Calculated properties

| Crystal | Symmetry | System | Theory | Remark | Result |
|---|---|---|---|---|---|
| Cs4Au6S5 | P31m | +1% strain applied along the [0001] axis | PBEsol | - | energy relative to the unstrained cell 0.074 meV/atom; uniaxial stress, positive in tension 0.074 GPa |
| AlBNP | R3m | - | PBEsol | - | formation energy -0.4 eV/atom |
| Mg2TlAlCl8 | Cmmm | external pressure of 1.5 GPa | PBEsol | doubtful | hole mass (harmonic mean over directions) 0.585 m_e |
| omega-Ti | - | -0.8% equibiaxial strain in (11-20) | MACE-MPA-0 (machine-learned potential) | without LO-TO splitting | highest zone-center phonon 184 cm-1 |